Computed values

## aqueous-phase reaction of HF2⁻ with SiH2(OH)-SiH3 (Si cluster model) that breaks the Si-Si bond, 3 further explicit waters, etchant at 1 mol/L, associative path
PBE0-D3(BJ)/SMD//B3LYP-D4 results
remark: this method missed its lab check
Δ‡G at 25 °C (greatest increase from the reactants or any preceding local minimum): 63.5 kJ/mol
log10 of the Eyring rate constant per bond (s⁻¹) at 25 °C and 1 M etchant: 1.7

## atomic Cl adsorbed on N-terminated ε-TaN(10-11)
r2SCAN+rVV10//rev-vdW-DF2 results
remark: the same calculation in rev-vdW-DF2 missed its lab check on binding energies
Gibbs adsorption energy within the harmonic approximation at 200 °C and 10 Pa: -3.96 eV
Gibbs adsorption energy within the harmonic approximation at 300 °C and 10 Pa: -3.75 eV
Gibbs adsorption energy within the harmonic approximation at 400 °C and 10 Pa: -3.55 eV

## gas-phase dissociative electron attachment e⁻ + GaBr3(SMe2) → GaBr2(SMe2)⁻ + Br
ωB97M-V//ωB97X-D3(BJ) results
remark: not checked against measurements
thermodynamic threshold energy at 0 K: 0.99 eV

## unpassivated silicon (100) in the p(2×2) tilted-dimer structure, C atom (bonded to H and 2 C, and to Si of the surface; one of 2 alike) of intact adsorbed aniline, coverage 0.85 per nm²
HSE06 ΔSCF on r2SCAN+rVV10 geometries results
E_B(C 1s) (adsorbate-free surface E_vac = 0, calibrated to one experimental line): 289.79 eV

## bare Ge(100), with buckled dimers (p(2×2)), reaction Ge2H6 → GeH3* + GeH3*, 1.28 nm² cell
r2SCAN+rVV10 results
remark: this method missed its lab check on barriers; a lower path may exist
activation energy from the adsorbed state: 0.92 eV
energy of the transition state with respect to the separated reactants: 0.30 eV

## α-cristobalite SiO2(101) with 4.9 single silanols per nm², reaction O-SiMe3* + HfCl4 → O-HfCl3* + SiMe3Cl (inhibitor's displacement; following O-H* + SiMe3(NMe2) → O-SiMe3* + HNMe2; the grafted Si is bonded to one O of the surface), 1.63 nm² cell
transition-state theory on r2SCAN+rVV10 results
remark: not checked against measurements
lg(r/s⁻¹) per free surface site, gas → TS, 1 Torr, 200 °C: -10.8
lg(r/s⁻¹) per free surface site, gas → TS, 1 Torr, 300 °C: -9.0
lg(r/s⁻¹) per free surface site, gas → TS, 1 Torr, 400 °C: -7.7
lg(k/s⁻¹), adsorbed state → TS, at 100 °C: -14.9
lg(k/s⁻¹), adsorbed state → TS, at 200 °C: -9.4
lg(k/s⁻¹), adsorbed state → TS, at 300 °C: -5.7

## zincblende AlAs, Ge(Al), charge +1, no free-carrier scattering, 1e20 defects/cm³
r2SCAN + T-matrix and Boltzmann transport results
remark: this method missed its lab check on dopants that give free carriers
lattice thermal conductivity κ_L at 300 K in the mass-only approximation for defect scattering: 60.9 W/mK

## self-trapped holes (a peroxide at charge +2) in amorphous In-Ga oxide (In:Ga = 1:5), on atoms within a few Å of an O site at the top of the valence band, originally bonded to Ga at 1.86 Å, In at 2.03 Å, In at 2.13 Å
DFT (r2SCAN) results
remark: a learned potential made the glass; not checked against measurements, and a related check on crystals missed; a single hole may be bound too weakly; one site in one model
effective U parameter (correlation energy): -0.39 eV

## the reaction HCOOH* → HCOO* + H* on Mo(110) precovered with 5.3 Br per nm², 1.12 nm² cell
harmonic transition-state theory on RPBE//rev-vdW-DF2 results
remark: the layer rearranges into a higher form than its reference, and a lower one may exist; the reactant is unbound in this method, so this means little
log₁₀ of the forward rate constant k_f (s⁻¹) at 200 °C: 13.0
log₁₀ of the forward rate constant k_f (s⁻¹) at 300 °C: 13.1
log₁₀ of the forward rate constant k_f (s⁻¹) at 400 °C: 13.1

## gaseous Ti(NH2)(NMe2)3
PBE0-D3(BJ) results
shortest centre–ligand Ti–N bond length: 1.893 angstrom
largest Ti-N separation between central Ti and a ligand N: 1.921 angstrom
intrinsic atomic orbital (IAO) charge of the central Ti atom: 1.34 e
Bader charge of the central Ti atom: 2.13 e

## aqueous-phase reaction of HF2⁻ with SiH2(OH)-Si(SiH3)3 (Si cluster model) that breaks the Si-Si bond, 3 further explicit waters, etchant at 1 mol/L, associative path
LC-ωPBE-D3(BJ)/SMD//B3LYP-D4 results
remark: this method missed its lab check
Δ‡G at 25 °C (greatest increase from the reactants or any preceding local minimum): 53.1 kJ/mol
log10 of the Eyring rate constant per bond (s⁻¹) at 25 °C and 1 M etchant: 3.5

## amorphous Si4O5N2 network, reaction Si-N + H2O → Si-OH + H-N of one molecule with one Si-N bond, at one 1.73 Å bond picked as typical, with the attacked Si bonded to 2 O and 2 N, and the leaving N to 3 Si at angles of 131° and 131° to the bond
rev-vdW-DF2 on r2SCAN+rVV10 geometries results
remark: not checked against measurements; a learned potential made the glass
pre-reaction complex (PRC) formation energy from the free gas molecule and the empty glass host: -0.56 eV

## Cu2O(100) with bridging OH at an areal density of 5.6/nm², standing in for copper's native oxide, reaction O-H* + HfCl4 → O-HfCl3* + HCl at a full inhibitor layer of ethanol (bound by EtOH + OH* → C2H5O* + H2O; 5.6 per nm²), less one molecule per cell,, 1.43 nm² cell, gas at 10 Pa
transition-state theory on optB88-vdW//r2SCAN+rVV10 results
remark: not checked against measurements; with estimated vibrations
log k (base 10, k in s⁻¹) for the surface reaction from the adsorbed state at 250 °C: 5.3

## fluorite-structured NiSi2(111)-Si surface with 1 Ta adatom/cell, cut with its top layer 0.78 Å above the next (Ni) layer, 151 Å² surface cell
LAK + Boltzmann transport results
remark: the same calculation in r2SCAN missed its lab check on pure metals
non-specularity 1 − p of electron scattering (0 if specular): 0.636
dρ/d(1/t) per surface in the thick-film limit: 19.92 μΩ cm nm
σ_d (diffuse scattering, per defect): 18.9 Å²
ρt (defective) − ρt (clean), scaled to an areal defect density of 1 nm⁻²: 5.92 μΩ cm nm

## Al(N(CH3)2)Br(ad) dissociation to Al(N(CH3)2)(ad) + Br(ad) over Al3Sc(111) (Al/Sc termination)
harmonic transition-state theory on RPBE//rev-vdW-DF2 results
log₁₀ of the forward rate constant k_f (s⁻¹) at 200 °C: 11.9
log₁₀ of the forward rate constant k_f (s⁻¹) at 300 °C: 12.2
log₁₀ of the forward rate constant k_f (s⁻¹) at 400 °C: 12.5
log10 of the site-normalized backward rate constant in s⁻¹ at unit coverages, 300 °C: 10.5

## Hf3Ni2Si3 (Cmcm, #63), r2SCAN structure, axes a < b < c
PBEsol + Boltzmann transport with a constant mean free path results
remark: the same calculation in r2SCAN missed its lab check
apparent carrier conc. n_Hall at 295 K (from magnitude of avg. R_H): 2.63 ×10²² cm⁻³
μ_H(295 K) per nm of mean free path: 1.29 cm²/(V s)